Computed values

amorphous ternary oxide containing gallium and zinc in a mole ratio of 1 to 1, O atom (bonded to 2 Ga and 1 Zn at 1.84 to 2.01 Å) (the higher in coupling of 2 such), pristine, quenched model 8 | r²SCAN with semicore states (remark: such values missed their lab check; a learned potential made the glass) | quadrupole coupling C_Q of ¹⁷O: 4.77 MHz
baddeleyite-type hafnium oxide, nearest-neighbor Mg_Hf–W_Hf pair, charge -1, spin 1/2, about C1 symmetry, nucleus: W with 7 O at 1.86 to 2.22 Å, part of the defect and with the most spin | PBEsol on HSE06 geometries | net spin on the atom (in its Voronoi cell): 0.690 electrons